When an In atom (neighbours O at 2.10, 2.11, 2.16, 2.25 and 2.31 Å; H at 2.02 Å; nearest metal In at 3.23 Å; 2.02 Å from the defect) at an O vacancy holding one H (charge +1; as H on metal; the missing O was bonded to 4 In; nearest metals In at 2.1 Å, In at 2.2 Å, In at 2.2 Å, In at 2.4 Å and In at 3.8 Å) in amorphous In-Zn mixed oxide with a molar In-to-Zn ratio of 5:1 is calculated with LAK ΔSCF on r2SCAN geometries (remark: not checked against measurements; a learned potential made the glass; includes a lasting rearrangement of the glass; without the cell's charged background, about 0.2 eV higher per unit of positive charge), the In 3d XPS binding energy shift vs. the mean over In atoms in the defect-free film is -0.01 eV.

We ran r2SCAN ΔSCF on r2SCAN+rVV10 geometries on a Ti atom (bonded to 4 Cl, and to O of the surface) of intact adsorbed TiCl4 on fluorinated monoclinic HfO2(001) surface with 7.6 bridging F atoms per nm² (coverage = 0.95/nm2) (remark: not checked against measurements; one of several forms of this termination; the surface is metastable, as it has a lower form; less sure for a transition metal in a compound) and found that its Ti 2p3/2 XPS shift due to initial-state effects, relative to Ti with 4 bonded Cl neighbors in TiCl4 vapor is 0.33 eV.

We ran ωB97X-D3(BJ) on the gas-phase ligand exchange VCl4 + Al(N(CH3)2)3 → V(N(CH3)2)Cl3 + Al(N(CH3)2)2Cl and found that its V–N internuclear separation for the new bond in the first-listed product is 1.77 angstrom, its V-N Mayer BO (bond formed, product 1) is 1.28, its q_V (Hirshfeld, product 1) is 0.35 e, its d(Al–Cl) of the new bond in the second product is 2.10 angstrom, its Mayer bond index for the Al-Cl bond formed in the second product is 1.13 and its Hirshfeld partial charge q(Al) in the second product is 0.57 e.

When Si-Cl bond scission by HF in the halogen-etched Si model cluster Si(SiH3)3-Cl in water (associative attack at 1 molar etchant, with 6 more water molecules included explicitly) is calculated with LC-ωPBE-D3(BJ)/SMD//B3LYP-D4 (remark: this method missed its lab check; rough, as its top isn't a saddle), the overall free-energy barrier ΔG‡ (25 °C, largest climb from the reactants or any earlier minimum) is 36.5 kJ mol⁻¹ and the decadic logarithm of the Eyring–Polanyi rate per bond in s⁻¹ at 25 °C with etchant at 1 mol dm⁻³ is 6.4.

We ran ωB97X-D3(BJ) on the transition state of the gas-phase abstraction BCl3 + GeH3 → BCl2 + GeH3Cl (doublet path) and found that its modulus of the imaginary frequency ω‡ is 198 1/cm, its r_B–Ge (extra reactant–reactant bond) is 2.66 angstrom, its B–Ge Mayer BO (additional inter-reactant bond) is 0.28, its overall charge on the first reactant's atoms by Hirshfeld (stockholder) partitioning is -0.18 e and its Nα − Nβ on the first reactant fragment is 0.82.

We ran transition-state theory on rev-vdW-DF2//r2SCAN+rVV10 on the etch step (*Ge)3GeBr + H(g) → (*Ge)2GeHBr + *Ge• (H• breaking the Ge-Ge back bond) on Ge(111), with one Br on each top Ge atom (1.25 nm² cell) (remark: r2SCAN+rVV10 missed its lab check on barriers; a lower path may exist; for an etchant aimed at that atom, though a free one may go elsewhere; semilocal DFT tends to lower or remove radicals' barriers; the saddle may be that of another motion) and found that its log10 of the reaction rate per free site in s⁻¹ from the gas phase at 1 Torr and 25 °C is 3.0, its log10 of the reaction rate per free site in s⁻¹ from the gas phase at 1 Torr and 250 °C is 4.0 and its log10 of the reaction rate per free site in s⁻¹ from the gas phase at 1 Torr and 600 °C is 4.5.

We ran r2SCAN-D4/SMD//B3LYP-D4 on the Sn–O bond-breaking reaction of HCl with the Sn(CH3)2(OH)-OSn(OH)2CH3 cluster (Sn-oxo photoresist model) in water (microsolvated by 3 additional H2O, c(preassociated etchant) = 1 mol/L, entering ligand first adds to the metal center) (remark: this method missed its lab check; the vibrations don't confirm a saddle; includes the metal's uptake of water; the metal may hold too few waters; forms with a further bridge, which can be much lower, were left out) and found that its activation free energy from the separated reactants to the first transition state (Sn–Cl bond formation) at 25 °C is -27.1 kJ mol⁻¹.

We ran GGA-PBEsol on Ni segregated at the Σ7 (321)[-111] symmetric tilt grain boundary in fcc Cu (area per solute atom of 0.96 nm²) (remark: only its sign in r2SCAN was checked against measurements) and found that its change in ideal work of separation per segregant atom, Rice-Wang thermodynamic model, segregant at its most favourable site on either fracture surface (negative if embrittling) is 0.00 eV.

When the reaction AsH2C(CH3)3(g) + CH3* → AsHC(CH3)3* + CH4(g) (exchange with a surface group; the molecule's H atom bonds to the surface group's C atom, and the rest of the molecule stays on the surface) at a surface In atom on otherwise clean InP(111)A-2×2 (H adsorbed on a neighbouring P atom, 1.80 nm² slab cell) is calculated with r2SCAN+rVV10, the QTAIM (Bader) charge of the reacting C atom at the transition state is -0.40 e, the QTAIM (Bader) charge of the reacting As atom at the transition state is 0.29 e and the QTAIM (Bader) charge of the reacting H atom at the transition state is 0.14 e.

We ran r2SCAN with half a core hole on an O atom (neighbours Zn at 1.90 Å (which has 3 O), Zn at 1.92 Å (4 O), Zn at 2.01 Å (4 O), Zn at 2.04 Å (4 O); 2.4 Å from the defect) at an O vacancy (charge +2; the missing O was bonded to 4 Zn; nearest metals Zn at 1.9 Å, Zn at 2.3 Å, Zn at 2.3 Å, Zn at 2.6 Å and Zn at 3.1 Å) in amorphous In-Zn mixed oxide with a molar In-to-Zn ratio of 1:5 (broadened by 1 eV, energy scale aligned to the experimental peak of ZnO) (remark: such values missed their lab check; a learned potential made the glass) and found that its O K-edge absorption threshold (taken at a cross-section of 0.25 Mb) is 531.61 eV, its center of gravity of the O K-edge absorption from 528 to 548 eV is 539.14 eV, its oxygen K-edge absorption peak energy (1st of 3 peaks) is 534.9 eV, its E_peak (O K-edge XAS, 2nd of 3 peaks) is 540.5 eV and its energy position of peak 3 of 3 in the O K-edge absorption spectrum is 542.5 eV.

When Pmc21 MgZnO2 doped with 1.3×10^21 cm^-3 Zr on Zn sites (6.25% substitution) (chemically ordered alloy, periodic neutral impurities, r2SCAN lattice of the undoped host, spin-orbit coupling neglected) is calculated with HSE06 on r2SCAN geometries (remark: not checked against measurements; one dopant per cell can't show mixed charge states), the no. of free carriers per dopant (host conduction or valence band) is 0.00.

We ran optB88-vdW//rev-vdW-DF2 on the elementary step Si3H8* → SiH3SiH2* + SiH3* on the Si-terminated tetragonal WSi2(112) slab bearing 12.9 O per nm² (simulation cell of 1.24 nm² in the surface plane) (remark: not checked against measurements; the surface itself rearranges; it may split as it lands; may include a further rebuilding of the surface) and found that its reaction energy with each species adsorbed separately is -0.02 eV.